Calculated properties

## cobalt platinum silicide (CoPt3Si8) (No. 221)
GGA-PBEsol results
enthalpy of formation: -0.54 eV/atom

## strontium orthogermanate (No. 70)
GGA-PBEsol results
enthalpy of formation: -2.58 eV/atom

## yttrium palladium phosphide (YPdP) (No. 194)
WC results
enthalpy of formation: -1.33 eV/atom

## Sr-Mg-In-Al compound SrMgInAl2 (No. 44)
SevenNet-l3i5 (machine-learned potential) results
enthalpy of formation: -0.24 eV/atom

## Y4AsBiSb2 (Cmmm)
r²SCAN results
enthalpy of formation: -1.43 eV/atom

## Mg-Sc-Cu compound MgScCu2 (No. 225)
DFT-LDA results
enthalpy of formation: -0.22 eV/atom

## Nb-Zr-Cu compound NbZrCu2 (No. 99)
r2SCAN+SOC results
enthalpy of formation: 0.02 eV/atom

## magnesium arsenide (MgAs2) (No. 98)
mBEEF results
enthalpy of formation: -0.44 eV/atom

## beryllium telluride (No. 136)
MS1 results
enthalpy of formation: -0.40 eV/atom

## Co2RhNi3Zn6 (Immm)
MACE-MPA-0 (machine-learned potential) results
enthalpy of formation: -0.18 eV/atom

## Ga-Rh compound GaRh3 (No. 139)
r2SCAN+rVV10 results
enthalpy of formation: -0.36 eV/atom

## CdHgBe5S7 (R3m)
r²SCAN results
enthalpy of formation: -0.92 eV/atom

## indium gallium antimonide (In4GaSb5) (No. 44)
optB88-vdW results
remark: doubtful: it includes the strain energy of another functional's geometry
enthalpy of formation: -0.09 eV/atom

## PdAu2Zn (P4mm)
DFT-LDA results
remark: doubtful: it includes the strain energy of another functional's geometry
enthalpy of formation: -0.24 eV/atom

## Y-Cu-Mg compound YCuMg5 (No. 123)
GGA-PBEsol results
enthalpy of formation: -0.03 eV/atom

## Ta2Na2SeS3 (No. 156)
RPA@r2SCAN results
enthalpy of formation: -1.36 eV/atom

## Hg3CdSTe3 (No. 38)
HSE results
enthalpy of formation: -0.33 eV/atom

## BeMg3S4 (I-42m)
HSE results
enthalpy of formation: -1.44 eV/atom

## Al5P2As3 (No. 119)
r²SCAN results
enthalpy of formation: -0.67 eV/atom

## lanthanum palladium zinc germanide (LaPdZnGe2) (No. 119)
SevenNet-l3i5 (machine-learned potential) results
enthalpy of formation: -0.71 eV/atom

## Ta-Ni-In compound TaNi2In (No. 225)
GGA-PBEsol results
enthalpy of formation: -0.20 eV/atom

## gallium aluminum nitride (Ga2AlN3) (No. 36)
revTPSS results
remark: doubtful: it includes the strain energy of another functional's geometry
enthalpy of formation: -0.81 eV/atom

## Cd2HgSTe2 (Imm2)
DFT-LDA results
enthalpy of formation: -0.31 eV/atom

## cobalt monosulfide (No. 216)
r²SCAN results
enthalpy of formation: -0.31 eV/atom
lab value: CoS (P63/mmc): formation enthalpy = -80.8 kJ/mol (298 K)

## ZrLaNO2 (No. 24)
SevenNet-0 (machine-learned potential) results
enthalpy of formation: -2.76 eV/atom

## Cu2ZnSiSe4 (I-42m)
PET-MAD-S 1.6 (machine-learned potential) results
enthalpy of formation: -0.49 eV/atom

## Ag-Rh-Cu compound Ag4RhCu (No. 97)
HSE results
enthalpy of formation: 0.24 eV/atom

## rubidium cesium zinc arsenide (RbCsZn2As2) (No. 164)
r²SCAN results
enthalpy of formation: -0.57 eV/atom

## Ba-Cd-Au-Ga compound BaCdAu2Ga (No. 119)
GGA-PBEsol results
enthalpy of formation: -0.51 eV/atom

## Y6InBiC2 (Fm-3m)
AM05 results
remark: doubtful: it includes the strain energy of another functional's geometry
enthalpy of formation: -0.62 eV/atom

## Ga6P3As2Sb (No. 25)
r²SCAN results
enthalpy of formation: -0.42 eV/atom

## tantalum tungsten tin telluride (Ta2WSnTe8) (No. 156)
vdW-DF-cx results
remark: doubtful: it includes the strain energy of another functional's geometry
enthalpy of formation: -0.14 eV/atom